Computed values

Calculations on an O vacancy with added N near the interface of amorphous SiO2 on amorphous InGaZnO4 (0.8 Å into the amorphous InGaZnO4 from interface 1) with HSE06 (remark: one site in one model; this method missed its lab check) yield a 14N isotropic hyperfine interaction at the main spin-bearing atom, charge state +4 of 56.9 MHz.